Computed values

Calculations on Be3SeS2 (C2/m, monoclinic) with SOGGA11 (remark: doubtful: it includes the strain energy of another functional's geometry) yield an alloy formation enthalpy from the P-3m1 parent compounds BeSe and BeS of -1.064 meV atom⁻¹.